First-principles data

crystal & symmetry & case & method & remark & electron effective mass m* [m₀] \\
\hline
β-acetonitrile (C$_2$H$_3$N) & - & at 6 GPa & r2SCAN+D3(BJ) & - & 0.87 \\
Mg3In2O6 & R3m & - & DFT-PBEsol & - & 0.29 \\
AuCN & P6mm, hexagonal & - & r2SCAN+D3(BJ) & - & 0.21 \\
BaMnO$_4$Pb & I4mm, tetragonal & - & MS-PBEl & doubtful & 0.44 \\
Ga7AlTe3Se5 & P3m1 & -0.75% biaxial strain in the (0001) plane & rev-vdW-DF2 & - & 0.09 \\
AlKSSe & P1, triclinic & - & TM & - & 0.31 \\
CFN & Imm2 & - & rVV10 & - & 0.78 \\
GeSiO4 & Fdd2 & +3% uniaxial strain along [001] & DFT (r2SCAN) & - & 0.49 \\